{"formula": "orthorhombic InO₁₄P₄Sb", "sg": "Pna2₁", "xc": "Slack's formula on r²SCAN's elastic constants", "lattice thermal conductivity at 300 K by Slack's formula [W/(m K)]": 3.55}
{"formula": "monoclinic Ge₃Mg₂O₈", "sg": "C2/m", "xc": "Slack's formula on r²SCAN's elastic constants", "lattice thermal conductivity at 300 K by Slack's formula [W/(m K)]": 4.9}